r2SCAN+U gives the (100) facet of NiB4O7 (space group Ama2, #40) a valence band maximum below the vacuum level of 8.12 eV.
HSE06 with spin-orbit coupling gives SiTe2 (space group I-42d, #122) a computed energy gap of 1.36 eV.
Boltzmann equation in r2SCAN predicts that Mg4ZrN4 (space group Cmcm, #63) (temperature: 300) has a κ_l,avg (300 K, phonon BTE, r2SCAN) of 19.06 W/mK, a r2SCAN BTE phonon thermal conductivity κ_ph in the direction of poorest heat conduction at 300 K of 16.35 W/mK, a ratio of κ_L in the most conductive direction to that in the least conductive at 300 K (Boltzmann transport, r²SCAN) of 1.34, a mean relative phonon linewidth at 300 K (r2SCAN) of 1.0 % and an off-diagonal share of the lattice thermal conductivity at 300 K from r2SCAN Boltzmann transport of 2.35 %.
r2SCAN meta-GGA gives Fe2IrH6 (space group R-3m, #166) a mean atomic volume of 8.9 Å3/atom.
r2SCAN, for one domain at 0 K predicts that boehmite (AlO(OH)) (space group Cmc21, #36) has an absolute value of the piezoelectric charge constant d_33 along the c axis of 0.2 pC/N.
ensemble Monte Carlo (on r2SCAN's valleys corrected by HSE06) predicts that BeAl2SiAs4 (space group I-42m, #121) (bands: hse06, direction: fastest, kelvin: 300, field: 100, length: 50) has a peak electron drift velocity of 0.98 10⁷ cm/s, a field required for 90% of maximum electron velocity of 48 kV/cm, a drop in electron drift velocity from its peak to its value at twice the peak field of 7 %, an electron drift velocity under an applied field of 100 kV/cm of 0.97 10⁷ cm/s, an electron ⟨E⟩ at 100 kV/cm of 0.174 eV and an average electron velocity over the first 50 nm at 100 kV/cm of 1.08 10⁷ cm/s.
r2SCANh predicts that Al2CTe (space group Pna21, #33) has a formation energy per atom of -0.32 eV/atom.
a fit to the RPA's screening (on r2SCAN's bands) predicts that Lu2ZnS4 (space group Fd-3m, #227) has a screening parameter μ of 1.30 Å⁻¹.
r2SCAN+U predicts that CrB4O6N (space group P63mc, #186) has a maximum atomic magnetic moment μ_max of 2.40 Bohr magnetons, a J_s of 0.00 T and an energy gain of the FM state over the most stable alternative spin configuration of -6 meV per magnetic atom.
HSE06+D3 gives Mg2As2Te2S3 (space group P-3m1) a mean atomic volume of 20.8 Å3/atom.
r2SCAN meta-GGA gives the (111) surface of FeCo5Ga4 (space group P4/mmm) an E_surf of 1.90 J/m².
r2SCAN meta-GGA predicts that MgGa2HfN4 (space group R-3m) has a total magnetic moment per atom of 0.00 μB per atom.